DFT results

At the r2SCAN level, YCoAl (space group Pnma, orthorhombic) shows a density of 5.26 g/cm³, an energy above competing phases of 7 meV/atom, a cohesive energy of 4.53 eV/atom and a states at Fermi level of 0.69 per eV per atom. According to r2SCAN+rVV10, BiReO5 (space group P-1) has a density of 7.20 g/cm³ and a cohesive energy of 5.16 eV/atom. At the r2SCAN+rVV10 level, AsS3 (space group P321) shows a density of 2.47 g/cm³, an energy above competing phases of 74 meV/atom and a cohesive energy of 3.11 eV/atom. According to r2SCAN, Sc2Se2S (space group C2/m, monoclinic) has a density of 4.01 g/cm³, an energy above competing phases of 8 meV/atom and a cohesive energy of 5.25 eV/atom. According to r2SCAN, Ho14Si3As13 (space group P-6m2, hexagonal) has a density of 7.96 g/cm³, an energy above competing phases of 26 meV/atom and a states at Fermi level of 0.11 per eV per atom. At the r2SCAN level, TaAsO4 (space group P2_1/c, monoclinic) shows a density of 6.51 g/cm³, an energy above competing phases of 28 meV/atom and a cohesive energy of 5.96 eV/atom. At the r2SCANh level, Rb31BaAcTi7O32 (space group P1) shows a density of 4.07 g/cm³ and an energy above competing phases of 17 meV/atom. At the r2SCAN+rVV10 level, Cs2Ag2PdTe3 (space group P2_1/m, monoclinic) shows a density of 6.32 g/cm³, an energy above competing phases of 68 meV/atom, a cohesive energy of 3.11 eV/atom and a states at Fermi level of 0.33 per eV per atom.